Computed values

We ran r2SCAN on Zr4Cu3Ge8 (P-42m, tetragonal) and found that its theoretical band gap E_g is 0.00 eV.